We ran r²SCAN+rVV10 + harmonic transition-state theory on rescaled r²SCAN geometries and vibrations on O_i diffusion in hexagonal NbN (P-6m2) (along [001], the fastest diffusion direction) (remark: not checked against measurements; a lower path may have been missed; most of the impurity would be trapped at vacancies, so a measured diffusivity would be lower) and found that its common logarithm of the diffusion constant in m² s⁻¹ at 100 °C is -51.5, its common logarithm of the diffusion constant in m² s⁻¹ at 400 °C is -31.2, its common logarithm of the diffusion constant in m² s⁻¹ at 800 °C is -21.8, its activation energy for diffusion from the Arrhenius slope at 400 °C is 3.38 eV and its log10 of the diffusion pre-exponential factor D0 (m²/s) at 400 °C is -5.9.